At the PBEsol level, MgV4C4 (I4/m) shows a formation energy from the elements of -0.45 eV atom⁻¹.